Calculated properties

Calculations on Zr2Co2NiPd (C2/m, No. 12) with EAM (force field) yield an atomic volume of 15.0 Å³/atom. Calculations on HfSn2S5Se (Cm, No. 8) (-4.5% uniaxial strain along [001]) with GW (G0W0 from PBE) yield a calculated energy band gap of 1.41 eV.